Calculated properties

DFT (LDA) run on Cs4O5At (space group No. 79), V_O^{×} (site 2 of 2), supercell size: 30 atoms (remark: doubtful: the average over energy may be far from the value at the Fermi level itself, and can even change the other way) finished: density of states within about 0.4 eV of the Fermi energy = 0.230 states/eV per atom
DFT-PBEsol run on PdCo3Fe4(100) (space group No. 139), 5.8 Å thick finished: magnetization M = 2.12 μ_B/atom
WC run on TlYSeTe (space group No. 187), Se_i^{×}, relative to the pure elements, supercell of 32 atoms (remark: doubtful: it includes the strain energy of another functional's geometry) finished: defect formation enthalpy ΔHf = 0.20 eV
PET-OMat-S (machine-learned potential) run on AlGaP2 (space group No. 5), In_Al (site 2 of 3), 1 of 9 replaced finished: substitutional energy = 0.93 eV